Crystal & Case & Method & Remark & Transition-state energy relative to the separated reactants [eV] & Transition-state energy relative to the adsorbed state [eV] & Change in transition-state energy due to the inhibitor (inhibited − uninhibited, most favorable site on each) [eV] & Reaction energy before product desorption, relative to the separated reactants [eV] \\
\hline
Mo (110), bare & reaction Ru(tmm)(CO)3 → C7H5O3Ru* + H* (by C-H scission; Ru(tmm)(CO)3 = tricarbonyl(trimethylenemethane)ruthenium) at a full inhibitor layer of pyridine (bound by pyridine → C5H4N* + ½ H2; 4.6 per nm²), less one molecule per cell,, in-plane cell area 1.54 nm² & optB88-vdW//r2SCAN+rVV10 & not checked against measurements; the inhibitors move aside, over an unknown barrier & 0.64 & 1.28 & 4.93 & -0.59 \\